Simulation summary

rhombohedral PtAl (R-3m, no. 166) (fixed PtCu cell) was studied in DFT-r2SCAN, where its K<sub>0</sub> equals 280 GPa.
orthorhombic Ti<sub>2</sub>Nb<sub>2</sub>NiAl<sub>7</sub> (Imm2, no. 44) was studied in PET-OMat-S (machine-learned potential), where its K<sub>0</sub> equals 122 GPa.
Within PET-OMAD-S (machine-learned potential), tetragonal NbRu<sub>4</sub>Al<sub>3</sub> (P4/mmm, no. 123) is found to have a K<sub>0</sub> of 213 GPa.
monoclinic Y<sub>2</sub>ScInN<sub>4</sub> (C2/m, no. 12) was studied in DFT-PBEsol, where its K<sub>0</sub> equals 179 GPa.
Within PET-OMat-S (machine-learned potential), orthorhombic Mn<sub>3</sub>CuPtNi<sub>7</sub> (Pmmm, no. 47) is found to have a K<sub>0</sub> of 167 GPa.
Within PET-OMAD-S (machine-learned potential), tetragonal CsTl<sub>2</sub>NbTe<sub>4</sub> (I-42m, no. 121) is found to have a K<sub>0</sub> of 16 GPa.
Within DFT-r2SCAN, rhombohedral Sr<sub>2</sub>CoAl (R3m, no. 160) (fixed Sr<sub>2</sub>PdAl cell) is found to have a K<sub>0</sub> of 16 GPa.
Within DFT-r2SCAN, cubic HfZrNiCo (F-43m, no. 216) (remark: doubtful: a missing or small moment may come from starting with too little spin, or none) is found to have a K<sub>0</sub> of 161 GPa.
Within DFT-PBEsol, ZrRuCuAl (F-43m) is found to have a K<sub>0</sub> of 170 GPa.
Within SevenNet-0 (machine-learned potential), rhombohedral Mn<sub>3</sub>PO<sub>7</sub> (R3m, no. 160) is found to have a K<sub>0</sub> of 99 GPa.
CoNiMn2 (P-6m2) was studied in DFT-r2SCAN (remark: doubtful: the run may have ended in a false, metastable or unconverged electronic or spin state), where its K<sub>0</sub> equals 290 GPa.
Within SevenNet-0 (machine-learned potential), tetragonal CaLaSeS (P4mm, no. 99) is found to have a K<sub>0</sub> of 58 GPa.
trigonal Nb<sub>3</sub>MoAl<sub>2</sub>B<sub>2</sub> (P3m1, no. 156) was studied in DFT-PBEsol, where its K<sub>0</sub> equals 169 GPa.
rhombohedral TiIrO<sub>3</sub> (R-3m, no. 166) was studied in PET-OMat-S (machine-learned potential), where its K<sub>0</sub> equals 193 GPa.
trigonal TiGe<sub>2</sub>O<sub>6</sub> (P-31m, no. 162) (fixed ZrGe<sub>2</sub>O<sub>6</sub> cell) was studied in MACE-MPA-0 (machine-learned potential), where its K<sub>0</sub> equals 132 GPa.
Within DFT-PBEsol, Mg8SeTe7 (Pmm2) is found to have a K<sub>0</sub> of 37 GPa.